rev-vdW-DF2//r2SCAN+rVV10 run on clean TiN(100) surface, reaction [C4H9S]* + RuCpEt(CO)2 → [C4H9S]Ru(C5H5)Et(CO)* + CO (RuCpEt(CO)2 = dicarbonyl(cyclopentadienyl)(ethyl)ruthenium) at a full inhibitor layer of butanethiol (bound by BuSH → C4H9S* + ½ H2; 5.6 per nm²), less one molecule per cell,, A = 1.78 nm² per cell (remark: not checked against measurements; a higher saddle may lie on the way; from a constrained structure, not a true saddle; its electronic state is in doubt; the reference layer relaxed to a lower form) finished: transition-state energy relative to the adsorbed state = 3.51 eV